Computed values

- Zr2B3 (Cmcm): r2SCAN meta-GGA B0 208 GPa